{"compound": "Hf4AgZnN2", "space_group": "P-6m2", "method": "hybrid DFT (HSE06)", "remark": "doubtful: the k-mesh, or the interpolation on it, may be too coarse", "electronic density of states near the Fermi level (within about 0.2 eV) [states/eV per atom]": 0.298}
{"compound": "MgZr2Ge", "space_group": "P4/mmm", "method": "MS2", "electronic density of states near the Fermi level (within about 0.2 eV) [states/eV per atom]": 0.832, "avg. Fermi velocity vF [10⁵ m/s]": 3.691}
{"compound": "Sr2Al3Ge", "space_group": "P-6m2", "method": "DFT (r2SCAN)", "electronic density of states near the Fermi level (within about 0.2 eV) [states/eV per atom]": 0.418, "ħω_p (directional average) [eV]": 3.429, "in-plane Drude plasma frequency [eV]": 4.030, "c-axis unscreened plasma energy [eV]": 1.666, "orientation-averaged ρλ product [10⁻¹⁶ Ω m²]": 23.17, "ab-plane ρ × λ [10⁻¹⁶ Ω m²]": 17.02}
{"compound": "Sc2In2S", "space_group": "R-3m", "system": "-1.5% uniaxial strain along [11-20]", "method": "optPBE-vdW", "electronic density of states near the Fermi level (within about 0.2 eV) [states/eV per atom]": 0.685, "ΔE vs. the undeformed cell [meV per atom]": 1.306, "uniaxial tensile stress (negative in compression) [GPa]": -1.106}
{"compound": "TiMoPtNi", "space_group": "#47", "system": "in the VMoPtNi lattice", "method": "SCAN", "electronic density of states near the Fermi level (within about 0.2 eV) [states/eV per atom]": 0.600, "avg. Fermi velocity vF [10⁵ m/s]": 4.434, "maximum local spin moment [μB]": 0.003}
{"compound": "Zr6PtPd", "space_group": "Pm-3", "method": "DFT (PBEsol)", "electronic density of states near the Fermi level (within about 0.2 eV) [states/eV per atom]": 1.180, "Hill shear modulus [GPa]": 29.92, "aggregate Young's modulus Y (VRH) [GPa]": 83.57, "elastic tensor component C11 [GPa]": 216.1, "elastic tensor component C12 [GPa]": 93.72, "elastic tensor component C44 [GPa]": 17.71}
{"compound": "V2SiMoC4", "space_group": "#156", "system": "-0.5% (0001) biaxial strain", "method": "hybrid DFT (HSE06)", "electronic density of states near the Fermi level (within about 0.2 eV) [states/eV per atom]": 0.316, "ΔE vs. the undeformed cell [meV per atom]": 0.604, "average in-plane stress (tensile positive) [GPa]": -1.681}
{"compound": "Sn2PbSi5", "space_group": "#35", "method": "DFT (r2SCAN)", "electronic density of states near the Fermi level (within about 0.2 eV) [states/eV per atom]": 0.044}
{"compound": "TiGeSi", "space_group": "#65", "method": "rev-vdW-DF2", "electronic density of states near the Fermi level (within about 0.2 eV) [states/eV per atom]": 0.897}
{"compound": "SrPdSb", "space_group": "#187", "system": "+3% uniaxial strain parallel to [1-100]", "method": "rev-vdW-DF2", "electronic density of states near the Fermi level (within about 0.2 eV) [states/eV per atom]": 0.534, "avg. Fermi velocity vF [10⁵ m/s]": 5.536, "ΔE vs. the undeformed cell [meV per atom]": 5.792, "uniaxial tensile stress (negative in compression) [GPa]": 2.179}
{"compound": "cubic TaC", "system": "+2.25% shear, axes [001] and [110]", "method": "LDA (VWN)", "electronic density of states near the Fermi level (within about 0.2 eV) [states/eV per atom]": 0.319, "avg. Fermi velocity vF [10⁵ m/s]": 9.272}
{"compound": "Cu2GeTe3", "space_group": "#44", "system": "+1% (010) biaxial strain", "method": "DFT (r2SCAN)", "electronic density of states near the Fermi level (within about 0.2 eV) [states/eV per atom]": 0.171, "ΔE vs. the undeformed cell [meV per atom]": 1.820, "average in-plane stress (tensile positive) [GPa]": 1.048}
{"compound": "Ti3ReAu2", "space_group": "#123", "method": "OFR2", "electronic density of states near the Fermi level (within about 0.2 eV) [states/eV per atom]": 0.735, "near-EF spin polarization [%]": 15.05, "maximum local spin moment [μB]": 0.729}
{"compound": "WVGeSi3", "space_group": "#8", "method": "hybrid DFT (HSE06)", "electronic density of states near the Fermi level (within about 0.2 eV) [states/eV per atom]": 0.262}
{"compound": "Pt3Rh", "space_group": "#221", "method": "hybrid DFT (HSE06)", "electronic density of states near the Fermi level (within about 0.2 eV) [states/eV per atom]": 1.308, "avg. Fermi velocity vF [10⁵ m/s]": 3.881}
{"compound": "CaRuPb2O6", "space_group": "#148", "method": "HISS", "electronic density of states near the Fermi level (within about 0.2 eV) [states/eV per atom]": 0.220, "near-EF spin polarization [%]": 99.96, "maximum local spin moment [μB]": 1.738}
{"compound": "LaPtTe", "space_group": "#187", "method": "SG4", "electronic density of states near the Fermi level (within about 0.2 eV) [states/eV per atom]": 0.704, "avg. Fermi velocity vF [10⁵ m/s]": 3.787, "ħω_p (directional average) [eV]": 3.611, "in-plane Drude plasma frequency [eV]": 3.010, "c-axis unscreened plasma energy [eV]": 4.584, "orientation-averaged ρλ product [10⁻¹⁶ Ω m²]": 16.52}
{"compound": "HfNbCr4", "space_group": "#216", "system": "+1.5% (110) biaxial strain", "method": "DFT (r2SCAN)", "electronic density of states near the Fermi level (within about 0.2 eV) [states/eV per atom]": 0.571, "ΔE vs. the undeformed cell [meV per atom]": 6.487, "average in-plane stress (tensile positive) [GPa]": 4.745}
{"compound": "WSi", "space_group": "#129", "method": "TPSS", "electronic density of states near the Fermi level (within about 0.2 eV) [states/eV per atom]": 0.234, "avg. Fermi velocity vF [10⁵ m/s]": 4.833}
{"compound": "TiW2Pt", "space_group": "#40", "method": "hybrid DFT (HSE06)", "electronic density of states near the Fermi level (within about 0.2 eV) [states/eV per atom]": 0.660}
{"compound": "Li2Pb", "space_group": "#63", "method": "LAK", "electronic density of states near the Fermi level (within about 0.2 eV) [states/eV per atom]": 0.248}
{"compound": "SrPt4Ag", "space_group": "F-43m", "method": "WC", "electronic density of states near the Fermi level (within about 0.2 eV) [states/eV per atom]": 0.598}
{"compound": "TiPtAuZn", "space_group": "#119", "method": "DFT-LDA", "electronic density of states near the Fermi level (within about 0.2 eV) [states/eV per atom]": 0.731, "avg. Fermi velocity vF [10⁵ m/s]": 4.038}
{"compound": "CuScSn", "space_group": "#186", "system": "in the CuTiSn lattice", "method": "DFT-LDA", "electronic density of states near the Fermi level (within about 0.2 eV) [states/eV per atom]": 0.508}